Simulation summary

MACE-MPA-0 (machine-learned potential) predicts that In$_{4}$SnPb$_{3}$ in #21 has a formation energy of 0.01 eV/atom. r²SCAN gives Zr$_{2}$Ni$_{2}$Sn in #65 a lattice constant a of 4.021 Å, a lattice constant b of 13.14 Å, a lattice constant c of 3.321 Å, a density of 7.920 g/cm³ and a mean distance to the nearest neighbour of 2.576 Å. GFN1-xTB (tight binding) predicts that CGe3Si in Imm2 has a volume of 19.0 Å³/atom. PBEsol gives Rb$_{4}$HClBr$_{2}$ in #10 a formation energy of -1.46 eV/atom. r²SCAN predicts that CsLuInF$_{7}$ in #38 (remark: without LO-TO splitting) has a highest zone-center phonon frequency of 508 cm-1. TASK predicts that In$_{2}$AlAsSb$_{2}$ in #119 (+1.5% biaxial strain in the (001) plane) has a theoretical band gap of 0.92 eV. r²SCAN predicts that HfTiGe$_{2}$O$_{8}$ in #82 (at 2 GPa) has a change in volume of -0.879 %. HISS predicts that Ni$_{2}$Co$_{3}$Pd in #187 (-0.5% biaxial strain in the (11-20) plane) (remark: doubtful: the run may have ended in a false, metastable or unconverged electronic or spin state) has a volume of 13.2 Å³/atom.